DFT results

r2SCAN+rVV10 predicts that YMg(100) [Pm-3m] with a Mg(0001) [P6_3/mmc] overlayer, fit 4 has a work of separation of 1.61 J/m^2, a minimum interfacial distance of 3.13 Å and a work function of Mg minus that of YMg of 0.840 eV. r2SCAN+rVV10 with HSE06 band edges predicts that HfSe2(0001) [P-3m1]/Sr2SnS4(010) [Ama2] has a barrier height for holes going from HfSe2 to Sr2SnS4 of -0.151 eV and a barrier height for electrons going from Sr2SnS4 to HfSe2 of -2.74 eV.